Simulation summary

| compound | space group | method | lowest zone-centre optic mode frequency (negative when imaginary) [cm-1] |
|---|---|---|---|
| PtAg$_{3}$ | C2/m, No. 12 | EAM (force field) | 71.43 |